DFT results

According to r²SCAN + spin-orbit coupling, n-type carriers in CaAl2TiO6 in C2/c, No. 15 (remark: The electrons are so heavy that they may hop rather than move in bands, which the calculation assumes) has a Seebeck coefficient at 300 K (doping 1e+18 per cm³) of -787 μV/K, a Seebeck coefficient at 300 K (doping 1e+19 per cm³) of -588 μV/K, a Seebeck coefficient at 300 K (doping 1e+20 per cm³) of -391 μV/K and a Seebeck coefficient at 300 K (doping 1e+21 per cm³) of -197 μV/K.

At the HSE06 + spin-orbit coupling level, n-type carriers in SrHfO3 in R-3c, No. 167 shows a Seebeck coefficient at 300 K (doping 1e+18 per cm³) of -452 μV/K, a Seebeck coefficient at 300 K (doping 1e+19 per cm³) of -262 μV/K, a Seebeck coefficient at 300 K (doping 1e+20 per cm³) of -124 μV/K and a Seebeck coefficient at 300 K (doping 1e+21 per cm³) of -48 μV/K.

At the r²SCAN + spin-orbit coupling level, mobile holes (h⁺) in KBS2 in R-3c, No. 167 shows a Seebeck coefficient at 300 K (doping 1e+18 per cm³) of 547 μV/K, a Seebeck coefficient at 300 K (doping 1e+19 per cm³) of 351 μV/K, a Seebeck coefficient at 300 K (doping 1e+20 per cm³) of 167 μV/K and a Seebeck coefficient at 300 K (doping 1e+21 per cm³) of 34 μV/K.

At the r²SCAN + spin-orbit coupling level, n-type carriers in SrTiV2O8 in C2/m, No. 12 shows a Seebeck coefficient at 300 K (doping 1e+18 per cm³) of -561 μV/K, a Seebeck coefficient at 300 K (doping 1e+19 per cm³) of -364 μV/K, a Seebeck coefficient at 300 K (doping 1e+20 per cm³) of -179 μV/K and a Seebeck coefficient at 300 K (doping 1e+21 per cm³) of -37 μV/K.

At the HSE06 level, n-type carriers in PrPt3B in P4mm, No. 99 shows a Seebeck coefficient at 300 K (doping 1e+18 per cm³) of 0 μV/K, a Seebeck coefficient at 300 K (doping 1e+19 per cm³) of 0 μV/K, a Seebeck coefficient at 300 K (doping 1e+20 per cm³) of 0 μV/K and a Seebeck coefficient at 300 K (doping 1e+21 per cm³) of -2 μV/K.

According to r²SCAN + spin-orbit coupling, mobile holes (h⁺) in cristobalite-type BAsO4 has a Seebeck coefficient at 300 K (doping 1e+18 per cm³) of 781 μV/K, a Seebeck coefficient at 300 K (doping 1e+19 per cm³) of 583 μV/K, a Seebeck coefficient at 300 K (doping 1e+20 per cm³) of 386 μV/K and a Seebeck coefficient at 300 K (doping 1e+21 per cm³) of 199 μV/K.

At the HSE06 + spin-orbit coupling level, mobile holes (h⁺) in ordered AgIn0.5Al0.5O2 in P-3m1, No. 164 shows a Seebeck coefficient at 300 K (doping 1e+18 per cm³) of 780 μV/K, a Seebeck coefficient at 300 K (doping 1e+19 per cm³) of 582 μV/K, a Seebeck coefficient at 300 K (doping 1e+20 per cm³) of 384 μV/K and a Seebeck coefficient at 300 K (doping 1e+21 per cm³) of 184 μV/K.

According to r²SCAN + spin-orbit coupling, n-type carriers in Pt3Ga7 in Im-3m, No. 229 (remark: The undoped crystal's own electrons and holes change the coefficient by 10 μV/K or more up to 10²¹ per cm³ at 300 K, up to 10²¹ at 600 K and up to 10²¹ at 900 K, and the second set's often at heavier doping and lower temperature too. Those values, of which some even have their sign reversed, hang on the overlap, and on giving electrons and holes the same relaxation time. HSE06 gives these bands no gap) has a Seebeck coefficient at 300 K (doping 1e+18 per cm³) of -1 μV/K, a Seebeck coefficient at 300 K (doping 1e+19 per cm³) of -1 μV/K, a Seebeck coefficient at 300 K (doping 1e+20 per cm³) of -1 μV/K and a Seebeck coefficient at 300 K (doping 1e+21 per cm³) of 1 μV/K.

At the r²SCAN + spin-orbit coupling level, mobile holes (h⁺) in Cs2UO2Br4 in P21/c, No. 14 (remark: The holes are so heavy that they may hop rather than move in bands, which the calculation assumes) shows a Seebeck coefficient at 300 K (doping 1e+18 per cm³) of 723 μV/K, a Seebeck coefficient at 300 K (doping 1e+19 per cm³) of 525 μV/K, a Seebeck coefficient at 300 K (doping 1e+20 per cm³) of 326 μV/K and a Seebeck coefficient at 300 K (doping 1e+21 per cm³) of 122 μV/K.

At the HSE06 + spin-orbit coupling level, electrons in Zn2TeSe in P-4m2 shows a Seebeck coefficient at 300 K (doping 1e+18 per cm³) of -244 μV/K, a Seebeck coefficient at 300 K (doping 1e+19 per cm³) of -88 μV/K and a Seebeck coefficient at 300 K (doping 1e+20 per cm³) of -25 μV/K.

At the HSE06 + spin-orbit coupling level, n-type carriers in IrSe2 in Pnma, No. 62 shows a Seebeck coefficient at 300 K (doping 1e+18 per cm³) of 37 μV/K, a Seebeck coefficient at 300 K (doping 1e+19 per cm³) of 37 μV/K, a Seebeck coefficient at 300 K (doping 1e+20 per cm³) of 32 μV/K and a Seebeck coefficient at 300 K (doping 1e+21 per cm³) of -28 μV/K.

According to r²SCAN + spin-orbit coupling, n-type carriers in Cu3TaSe3S in R3m, No. 160 has a Seebeck coefficient at 300 K (doping 1e+18 per cm³) of -632 μV/K, a Seebeck coefficient at 300 K (doping 1e+19 per cm³) of -434 μV/K, a Seebeck coefficient at 300 K (doping 1e+20 per cm³) of -240 μV/K and a Seebeck coefficient at 300 K (doping 1e+21 per cm³) of -78 μV/K.

At the r²SCAN + spin-orbit coupling level, n-type carriers in ordered Mg0.5Cd0.5Te0.75Se0.25 in C2, No. 5 shows a Seebeck coefficient at 300 K (doping 1e+18 per cm³) of -267 μV/K, a Seebeck coefficient at 300 K (doping 1e+19 per cm³) of -102 μV/K and a Seebeck coefficient at 300 K (doping 1e+20 per cm³) of -27 μV/K.

According to r²SCAN + spin-orbit coupling, n-type carriers in Ba(ClO4)2·3H2O in P63/m, No. 176 has a Seebeck coefficient at 300 K (doping 1e+18 per cm³) of -416 μV/K, a Seebeck coefficient at 300 K (doping 1e+19 per cm³) of -224 μV/K and a Seebeck coefficient at 300 K (doping 1e+20 per cm³) of -73 μV/K.

At the HSE06 + spin-orbit coupling level, mobile holes (h⁺) in ordered CuIn0.5Al0.5Se1.5S0.5 in P1, No. 1 shows a Seebeck coefficient at 300 K (doping 1e+18 per cm³) of 536 μV/K, a Seebeck coefficient at 300 K (doping 1e+19 per cm³) of 343 μV/K, a Seebeck coefficient at 300 K (doping 1e+20 per cm³) of 179 μV/K and a Seebeck coefficient at 300 K (doping 1e+21 per cm³) of 72 μV/K.

According to HSE06, mobile holes (h⁺) in NaErS2 in R-3m, No. 166 has a Seebeck coefficient at 300 K (doping 1e+18 per cm³) of 572 μV/K, a Seebeck coefficient at 300 K (doping 1e+19 per cm³) of 375 μV/K, a Seebeck coefficient at 300 K (doping 1e+20 per cm³) of 194 μV/K and a Seebeck coefficient at 300 K (doping 1e+21 per cm³) of 84 μV/K.

According to HSE06 + spin-orbit coupling, electrons in CuScHfSe4 in Imma has a Seebeck coefficient at 300 K (doping 1e+18 per cm³) of -325 μV/K, a Seebeck coefficient at 300 K (doping 1e+19 per cm³) of -147 μV/K and a Seebeck coefficient at 300 K (doping 1e+20 per cm³) of -45 μV/K.

According to HSE06 + spin-orbit coupling, mobile holes (h⁺) in tetragonal ADA (NH6AsO4) (remark: The holes are so heavy that they may hop rather than move in bands, which the calculation assumes) has a Seebeck coefficient at 300 K (doping 1e+18 per cm³) of 799 μV/K, a Seebeck coefficient at 300 K (doping 1e+19 per cm³) of 601 μV/K, a Seebeck coefficient at 300 K (doping 1e+20 per cm³) of 403 μV/K and a Seebeck coefficient at 300 K (doping 1e+21 per cm³) of 210 μV/K.

According to r²SCAN + spin-orbit coupling, mobile holes (h⁺) in Ba2BiTaO6 in R-3, No. 148 has a Seebeck coefficient at 300 K (doping 1e+18 per cm³) of 491 μV/K, a Seebeck coefficient at 300 K (doping 1e+19 per cm³) of 298 μV/K, a Seebeck coefficient at 300 K (doping 1e+20 per cm³) of 130 μV/K and a Seebeck coefficient at 300 K (doping 1e+21 per cm³) of 42 μV/K.

At the r²SCAN + spin-orbit coupling level, mobile holes (h⁺) in SbSeI in Pnma, No. 62 (remark: The undoped crystal's own electrons and holes change the coefficient by 10 μV/K or more up to 10¹⁸ per cm³ at 900 K, and the second set's often at heavier doping and lower temperature too. Those values hang on the gap, and on giving electrons and holes the same relaxation time. r2SCAN usually makes a gap too narrow. HSE06 gives these bands a gap of 1.81 eV) shows a Seebeck coefficient at 300 K (doping 1e+18 per cm³) of 689 μV/K, a Seebeck coefficient at 300 K (doping 1e+19 per cm³) of 491 μV/K, a Seebeck coefficient at 300 K (doping 1e+20 per cm³) of 294 μV/K and a Seebeck coefficient at 300 K (doping 1e+21 per cm³) of 106 μV/K.

At the HSE06 + spin-orbit coupling level, n-type carriers in LaSc3S6 in P21/m, No. 11 shows a Seebeck coefficient at 300 K (doping 1e+18 per cm³) of -453 μV/K, a Seebeck coefficient at 300 K (doping 1e+19 per cm³) of -259 μV/K, a Seebeck coefficient at 300 K (doping 1e+20 per cm³) of -95 μV/K and a Seebeck coefficient at 300 K (doping 1e+21 per cm³) of -14 μV/K.

According to r²SCAN + spin-orbit coupling, holes in MgSnO3 in I4/mcm has a Seebeck coefficient at 300 K (doping 1e+18 per cm³) of 816 μV/K, a Seebeck coefficient at 300 K (doping 1e+19 per cm³) of 618 μV/K, a Seebeck coefficient at 300 K (doping 1e+20 per cm³) of 419 μV/K and a Seebeck coefficient at 300 K (doping 1e+21 per cm³) of 221 μV/K.

According to r²SCAN + spin-orbit coupling, n-type carriers in CdC7H2O6·3H2O in P1, No. 1 (remark: The electrons are so heavy that they may hop rather than move in bands, which the calculation assumes) has a Seebeck coefficient at 300 K (doping 1e+18 per cm³) of -714 μV/K, a Seebeck coefficient at 300 K (doping 1e+19 per cm³) of -516 μV/K, a Seebeck coefficient at 300 K (doping 1e+20 per cm³) of -321 μV/K and a Seebeck coefficient at 300 K (doping 1e+21 per cm³) of -142 μV/K.

According to r²SCAN + spin-orbit coupling, electrons in Mg4HgS5 in R3m has a Seebeck coefficient at 300 K (doping 1e+18 per cm³) of -345 μV/K, a Seebeck coefficient at 300 K (doping 1e+19 per cm³) of -164 μV/K and a Seebeck coefficient at 300 K (doping 1e+20 per cm³) of -41 μV/K.